Ni3Sn2Bi2 [C2/m], biaxial ε∥ = +1.5%, (001) plane; DFT (r2SCAN); density of states within about 0.2 eV of the Fermi energy: 0.443 states/eV per atom; E_strain: 3.562 meV/atom; half-trace of the in-plane stress tensor (compression negative): 1.967 GPa
CsBe2BO3F2 [R32]; DFT-PBEsol; formation enthalpy: -2.9 eV atom⁻¹
Mg2Cd2Se3Te [Pmm2]; PBE+D3(BJ); calculated VBM–CBM gap: 1.0 eV
CdCl2-type nickel chloride, biaxial ε∥ = +1%, (0001) plane; rev-vdW-DF2 (remark: without LO-TO splitting); highest Γ-point phonon frequency: 259 cm-1
W2MoReS8 [P-6m2], strained +3% in shear between [1-100] and [0001]; DFT (r2SCAN); net magnetization: 0.1 μ_B/atom
MoSiC2 [P3m1]; MACE-MPA-0 (machine-learned potential); volume per atom: 12 Å^3/atom
MgCd2Zn3Se6 [P31m], +2.4% uniaxial strain along [1-100]; PBE+U; effective mass of electrons: 0.13 m0
tantalum carbide (TaC) [P-62m]; DFT (LDA); elastic tensor component C33: 572.8 GPa; elastic tensor component C44: 148.8 GPa
rock-salt vanadium monohydride; DFT-PBEsol (remark: doubtful: the cell is unstable against strain in DFT); elastic tensor component C11: 200.8 GPa; elastic tensor component C12: 220.9 GPa; elastic tensor component C44: -28.07 GPa
Sn5Ge7Si4 [P3m1]; DFT-PBEsol; volume per atom: 25 Å^3/atom
cubic rubidium cadmium chloride [Pm-3m], same cell size and shape as CsCdCl3; DFT-PBE; min. optical phonon freq. at Γ (imag. as negative): 31.54 cm-1
AuIn [R-3m]; r2SCAN+rVV10 (remark: doubtful: it relaxed to a cell whose proportions differ from the given one's by over 8%); volume per atom: 22 Å^3/atom
sodium oxide (Na2O) [Pn-3m], same cell size and shape as Ag2O; WC; effective mass of electrons: 0.25 m0
Al5Ga3N8 [P-4], biaxial ε∥ = -1.2%, (100) plane; HSE06@PBE; calculated smallest direct gap: 4.389 eV
In3Al3PAs5 [P3m1], biaxial ε∥ = +3%, (0001) plane; DFT (LDA); strain along the (0001) plane normal: -1.654 %
B1 germanium carbide; DFT-PBEsol; density ρ: 6.859 g/cm^3; average nearest-neighbour interatomic distance: 2.172 Å; lattice parameter a: 4.344 Å; shortest Ge nearest-neighbor distance: 2.172 Å
InGa3Al2P6 [Pm]; WC (remark: doubtful); effective mass of electrons: 0.30 m0
La4YLuO9 [Cm]; MACE-MPA-0 (machine-learned potential) (remark: without LO-TO splitting); highest Γ-point phonon frequency: 537 cm-1
MnNb2O6 [P42/mnm]; DFT-PBEsol; formation enthalpy: -2.5 eV atom⁻¹
Al6Sb5As [Pm]; PET-OMAD-S (machine-learned potential); min. optical phonon freq. at Γ (imag. as negative): 45.81 cm-1
AgGaV2O6 [P4/mmm]; rSCAN (remark: doubtful: it includes the strain energy of another functional's geometry); formation enthalpy: -1.8 eV atom⁻¹
Pt3NiSi4 [Pm], biaxial ε∥ = +3%, (001) plane; DFT-PBE; volume per atom: 15 Å^3/atom
AuAg2I3 [Cmcm]; PBE0@PBE; calculated smallest direct gap: 1.948 eV
Mg2SiO4 [P-3m1], -1% uniaxial strain along [0001]; HSE06@PBE; calculated smallest direct gap: 6.658 eV [expt.: unstrained Mg2SiO4 (forsterite, Pnma): band gap 8.7 eV (300 K, normal-incidence specular reflectance)]